Within RPBE ΔSCF on r2SCAN+rVV10 geometries, a surface Ru atom (bonded to 9 Ru, and to N of the adsorbate; 0.1 Å above the adsorbate-free surface's top heavy atom; one of 2 alike) beside the adsorbed product of the step Hf(NMe2)4 → Hf(NMe2)3* + NMe2* on bare Ru(0001) surface (adsorbed at a surface density of 0.99 × 10¹⁴ per cm²) (remark: its lab check passed, but had no case like this; the product may have lower forms) is found to have a Ru 3d5/2 BE (vs. E_F, one-point calibration to experiment) of 279.77 eV and a Ru 3d5/2 chemical shift referenced to the substrate's own Ru 3d5/2 line of -0.23 eV.